Computed values

We ran DFT-PBEsol on SrPtTe (space group I4$_1$md) and found that its bulk modulus B is 73 GPa.
When RbKCaH$_4$ (space group I4mm) (applied [001]–[100] shear of +5.4%) is calculated with BEEF-vdW, the energy difference ΔE with respect to the unstrained lattice is 2.328 meV/atom and the tangential stress is 0.646 GPa.
When Sc2InN3 (space group Pmmm) is calculated with DFT (r2SCAN), the bulk modulus B is 203 GPa.
We ran DFT (LDA) on Ba$_2$OsH$_6$ (space group Fm$\bar{3}$m) and found that its ΔE$_f$ is -0.68 eV per atom.